Computed values

Q: What does r2SCAN with HSE06's shift give for amorphous Y44Zr25Al22Hf9 oxide (remark: a learned potential made the glass)?
A: The calculated Tauc-plot optical bandgap is 5.449 eV and the refractive index n at λ = 633 nm is 1.991.

Task: estimate the r2SCAN with HSE06's shift result for amorphous Hf85La15 oxynitride with 38% N (remark: a learned potential made the glass).
Answer: calculated Tauc-plot optical bandgap 3.597 eV and refractive index n at λ = 633 nm 2.373

Q: What does r2SCAN with HSE06's shift give for amorphous As21Se67S12 (remark: a learned potential made the glass; this method failed a lab check: Tauc gap, between like materials)?
A: The calculated Tauc-plot optical bandgap is 1.593 eV.

Q: What does r2SCAN with HSE06's shift give for a-SiO2-GeO2 (molar ratio 54:46) (remark: a learned potential made the glass)?
A: The calculated Tauc-plot optical bandgap is 5.879 eV and the refractive index n at λ = 633 nm is 1.524.

Q: What does r2SCAN with HSE06's shift give for a-Si0.71B0.21Y0.08O0.51N0.9 (remark: a learned potential made the glass)?
A: The calculated Tauc-plot optical bandgap is 4.755 eV and the refractive index n at λ = 633 nm is 1.865.

Task: estimate the r2SCAN with HSE06's shift result for a-Al2O3–P2O5–SiO2 (44.3 mol% Al2O3, 19.7 mol% P2O5, 36.1 mol% SiO2) (remark: a learned potential made the glass).
Answer: calculated Tauc-plot optical bandgap 6.617 eV and refractive index n at λ = 633 nm 1.533

Q: What does r2SCAN with HSE06's shift give for a-TiO2–SiO2–La2O3–HfO2 (64.5 mol% TiO2, 21.5 mol% SiO2, 7.5 mol% La2O3, 6.5 mol% HfO2) (remark: a learned potential made the glass)?
A: The calculated Tauc-plot optical bandgap is 4.242 eV and the refractive index n at λ = 633 nm is 2.144.

Q: What does r2SCAN with HSE06's shift give for a-Si0.52Mg0.48O0.74N0.52 (remark: a learned potential made the glass)?
A: The calculated Tauc-plot optical bandgap is 4.914 eV and the refractive index n at λ = 633 nm is 1.779.

Task: estimate the r2SCAN with HSE06's shift result for amorphous Si62B28Ca10 oxynitride with 58% N (remark: a learned potential made the glass).
Answer: calculated Tauc-plot optical bandgap 4.749 eV and refractive index n at λ = 633 nm 1.785

Task: estimate the r2SCAN with HSE06's shift result for a-SiO2–TiO2–B2O3 (78.3 mol% SiO2, 15.9 mol% TiO2, 5.8 mol% B2O3) (remark: a learned potential made the glass).
Answer: calculated Tauc-plot optical bandgap 4.772 eV and refractive index n at λ = 633 nm 1.562

Task: estimate the r2SCAN with HSE06's shift result for a-SiO2–P2O5 (96.9 mol% SiO2, 3.1 mol% P2O5) (remark: a learned potential made the glass).
Answer: calculated Tauc-plot optical bandgap 7.615 eV and refractive index n at λ = 633 nm 1.467

Q: What does r2SCAN with HSE06's shift give for amorphous Al59Ti31Si10 oxide (remark: a learned potential made the glass)?
A: The calculated Tauc-plot optical bandgap is 4.284 eV and the refractive index n at λ = 633 nm is 1.871.

Q: What does r2SCAN with HSE06's shift give for amorphous Si72Ti16Al12 oxide (remark: a learned potential made the glass)?
A: The calculated Tauc-plot optical bandgap is 4.748 eV and the refractive index n at λ = 633 nm is 1.597.

Q: What does r2SCAN with HSE06's shift give for a-As28Se21S51 (at.%) (remark: a learned potential made the glass; this method failed a lab check: Tauc gap, between like materials)?
A: The calculated Tauc-plot optical bandgap is 1.959 eV.

Task: estimate the r2SCAN with HSE06's shift result for a-Al2O3–HfO2 (42.9 mol% Al2O3, 57.1 mol% HfO2) (remark: a learned potential made the glass).
Answer: calculated Tauc-plot optical bandgap 5.822 eV and refractive index n at λ = 633 nm 1.875

Q: What does r2SCAN with HSE06's shift give for a-Bi2O3–ZrO2 (42.9 mol% Bi2O3, 57.1 mol% ZrO2) (remark: a learned potential made the glass)?
A: The calculated Tauc-plot optical bandgap is 3.484 eV and the refractive index n at λ = 633 nm is 2.290.

Task: estimate the r2SCAN with HSE06's shift result for a-SiO2–Na2O–ZrO2 (86.3 mol% SiO2, 5.3 mol% Na2O, 8.4 mol% ZrO2) (remark: a learned potential made the glass).
Answer: calculated Tauc-plot optical bandgap 5.510 eV and refractive index n at λ = 633 nm 1.525

Task: estimate the r2SCAN with HSE06's shift result for a-Se60Ge40 (remark: a learned potential made the glass; this method failed a lab check: Tauc gap, between like materials).
Answer: calculated Tauc-plot optical bandgap 1.294 eV

Task: estimate the r2SCAN with HSE06's shift result for amorphous Ge24Se65Te11 (remark: a learned potential made the glass; this method failed a lab check: Tauc gap, between like materials).
Answer: calculated Tauc-plot optical bandgap 1.469 eV

Task: estimate the r2SCAN with HSE06's shift result for a-Hf0.81Zr0.19O0.84N0.77 (remark: a learned potential made the glass).
Answer: calculated Tauc-plot optical bandgap 3.086 eV and refractive index n at λ = 633 nm 2.513

Task: estimate the r2SCAN with HSE06's shift result for a-Ge40Sb9Te51 (at.%) (remark: a learned potential made the glass; this method failed a lab check: Tauc gap, between like materials).
Answer: calculated Tauc-plot optical bandgap 0.500 eV

Q: What does r2SCAN with HSE06's shift give for a-Nb2O5–SiO2–HfO2 (49.3 mol% Nb2O5, 31.3 mol% SiO2, 19.4 mol% HfO2) (remark: a learned potential made the glass)?
A: The calculated Tauc-plot optical bandgap is 4.277 eV and the refractive index n at λ = 633 nm is 1.989.

Task: estimate the r2SCAN with HSE06's shift result for a-S60Ge40 (remark: a learned potential made the glass; this method failed a lab check: Tauc gap, between like materials).
Answer: calculated Tauc-plot optical bandgap 1.690 eV

Task: estimate the r2SCAN with HSE06's shift result for a-Hf0.36La0.27Al0.2Lu0.17O1.42N0.18 (remark: a learned potential made the glass).
Answer: calculated Tauc-plot optical bandgap 4.127 eV and refractive index n at λ = 633 nm 2.055

Q: What does r2SCAN with HSE06's shift give for a-As47Se53 (at.%) (remark: a learned potential made the glass; this method failed a lab check: Tauc gap, between like materials)?
A: The calculated Tauc-plot optical bandgap is 1.510 eV.

Task: estimate the r2SCAN with HSE06's shift result for amorphous Hf63Al19Si18 oxide (remark: a learned potential made the glass).
Answer: calculated Tauc-plot optical bandgap 5.643 eV and refractive index n at λ = 633 nm 1.930

Q: What does r2SCAN with HSE06's shift give for a-Al2O3-Y2O3 (molar ratio 86:14) (remark: a learned potential made the glass)?
A: The calculated Tauc-plot optical bandgap is 5.773 eV and the refractive index n at λ = 633 nm is 1.714.

Task: estimate the r2SCAN with HSE06's shift result for a-Ge22As11Sb5Te62 (at.%) (remark: a learned potential made the glass; this method failed a lab check: Tauc gap, between like materials).
Answer: calculated Tauc-plot optical bandgap 0.743 eV

Q: What does r2SCAN with HSE06's shift give for amorphous Sb17Ge15Te68 (remark: a learned potential made the glass; this method failed a lab check: Tauc gap, between like materials)?
A: The calculated Tauc-plot optical bandgap is 0.631 eV.

Q: What does r2SCAN with HSE06's shift give for amorphous In47Si30Sn23 oxide (remark: a learned potential made the glass)?
A: The calculated Tauc-plot optical bandgap is 3.021 eV and the refractive index n at λ = 633 nm is 1.896.

Q: What does r2SCAN with HSE06's shift give for amorphous Si47Al35Zr18 oxide (remark: a learned potential made the glass)?
A: The calculated Tauc-plot optical bandgap is 5.748 eV and the refractive index n at λ = 633 nm is 1.666.

Task: estimate the r2SCAN with HSE06's shift result for amorphous Ta85La15 oxide (remark: a learned potential made the glass).
Answer: calculated Tauc-plot optical bandgap 4.774 eV and refractive index n at λ = 633 nm 2.064